{"compound": "clean ruthenium (0001) surface", "system": "reaction [C2H3O2]* + Ta(NMe2)5 → NMe2* + [C2H3O2]Ta(NMe2)4* (Ta(NMe2)5 = pentakis(dimethylamido)tantalum) at a full inhibitor layer of acetic acid (bound by AcOH → C2H3O2* + ½ H2; 7.6 per nm²), less one molecule per cell,, in-plane cell area 1.57 nm²", "method": "r²SCAN+rVV10", "remark": "not checked against measurements; from a constrained structure, not a true saddle", "energy of the transition state with respect to the separated reactants [eV]": 2.66, "Ea from the adsorbed state [eV]": 3.28}